Al_{Zr}–Si_{Zr} in monoclinic ZrO₂ [P2₁/c, No. 14] (charge 0, spin 1/2, about C1 symmetry, nucleus: Zr with 7 O at 2.04 to 2.36 Å, 2.16 Å from the atom with the most spin) was studied in r2SCAN on HSE06 geometries (remark: a lower, rearranged state exists; the isotropic part is numerically unsure by about 3 MHz; the isotropic part lacks core polarization; in a test radical the isotropic part was over 25% off the all-electron value), where its isotropic component of the ⁹¹Zr hyperfine tensor equals 8.17 MHz.